First-principles data

Lu2ZnTiO6 (R-3) (on the lattice of La2ZnTiO6) was studied in B1WC, where its calculated band gap equals 4.65 eV.

Ru3Rh2Al5 (P2/m) was studied in DFT-PBEsol, where its V/N equals 13.1 Å³ per atom.

Mn2Fe2Ni (I4mm) was studied in DFT-r2SCAN, where its density of electronic states g(E) within roughly 0.2 eV on either side of the Fermi level equals 0.587 states/eV per atom, its spin polarisation in the vicinity of the Fermi level equals -52.27 % and its largest atomic spin magnetic moment equals 3.854 Bohr magnetons.

K2TeSOF4 (Cm) (lattice fixed to that of Rb2TeSOF4) was studied in DFT-HSE06, where its calculated direct band gap equals 3.397 eV.

NaBa4CuC2O10 (I-42m) (pressure: 3 GPa) was studied in DFT-HSE06, where its calculated band gap equals 2.83 eV.

TiAuGa (F-43m) (-3.6% equibiaxial strain in (001)) was studied in TPSSh, where its calculated direct band gap equals 0.981 eV.

PdPt5Ag2 (Immm) (-1.6% uniaxial strain along [001]) was studied in PET-OMat-S (machine-learned potential), where its E(ε) − E(0) equals 1.263 meV atom⁻¹ and its tension-positive uniaxial stress equals -1.549 GPa.

Within DFT-r2SCAN, YSc2InN4 (P4/mmm) is found to have a V/N of 12.7 Å³ per atom.